Within BEEF-vdW, Pt3Zn2(110) surface [P4/mmm] (thickness t = 6.0 Å) is found to have a calculated energy band gap of 0.00 eV.
ZrAl2Si [I4/mmm] was studied in PBEsol, where its C13 equals 47.42 GPa, its C33 equals 218.6 GPa, its C44 equals 72.59 GPa, its Voigt-Reuss-Hill Poisson ratio ν_VRH equals 0.222, its longitudinal sound velocity v_l (polycrystalline) equals 7.213 km s⁻¹ and its aggregate shear-wave velocity V_S equals 4.314 km s⁻¹.